Calculated properties

Zn2TaN3 (Cmc21, No. 36) by Boltzmann equation in the hybrid HSE06 => fractional contribution of the wave-like channel to κ_ph at T = 300 K (BTE, HSE06 force constants) 0.87 %, ratio of maximum to minimum directional lattice thermal conductivity at 300 K from the Boltzmann transport equation with HSE06 1.17, lattice thermal conductivity along the least conductive direction at 300 K (BTE, HSE06) 20.49 W m-1 K-1, average frequency-normalised phonon broadening at 300 K at the HSE06 level 1.0 %, HSE06-BTE ⟨κ_l⟩ at 300 K 21.90 W m-1 K-1
MgIn2GeN4 (Pmn21, No. 31) by HSE06 => theoretical band-gap energy 2.22 eV
lithium niobate-type magnesium titanate by r²SCAN => magnetic moment per atom 0.00 μB/atom
MgIn5S8 (R-3m), (10-11) surface by r²SCAN => VBM depth below vacuum 6.09 eV
LiCuCO3 (Ibca, No. 73), (010) facet by r²SCAN => surface formation energy 0.19 J/m^2
wadeite-type Rb2TiSi3O9, temperature: 300 by HSE06 => BTE-predicted c-direction phonon thermal conductivity κ_ph at 300 K in HSE06 3.23 W m-1 K-1
SrZn2O3 (Immm, No. 71) by r²SCANh => average volume per atom 12.2 Å³/atom
Mg3MnTe4 (P-4m2, No. 115) by r²SCAN => magnetic moment per atom 0.00 μB/atom
alpha-V3S by r²SCAN => line resistivity at 8 nm linewidth and 300 K (square cross-section, r2SCAN with any spin-orbit coupling correction) 140.1 micro-ohm cm, electron momentum relaxation time at 300 K (Drude model) 6.91 fs, electrical resistivity due to phonon scattering at 77 K in the Ziman approximation, using r2SCAN with any correction for spin-orbit interaction 19.51 micro-ohm cm, Drude plasma frequency calculated with r2SCAN 1.95 eV, d ln ρ_e-ph/dT at T = 300 K (r2SCAN, SOC-corrected where applicable) 0.392 % per K, r2SCAN electrical resistivity anisotropy ratio (max/min, including any SOC correction) 1.91
Ag2CdSiTe4 (I-42m), (001) surface by r²SCAN => VBM depth below vacuum 5.10 eV
BaRhIn4 (Pmma, No. 51) by linear response in r²SCAN => electron-phonon mass enhancement parameter λ 0.28
ordered MgSe0.2S0.8 (R-3m, No. 166) by G0W0 with spin-orbit coupling => theoretical band-gap energy 3.74 eV